First-principles data

L10 CuAu in P4/mmm, No. 123, Ag substituting for Cu, dopant: Ag, 25%
functional: DFT-PBE
D(E) averaged from about 0.4 eV below to about 0.4 eV above EF: 0.277 states/eV per atom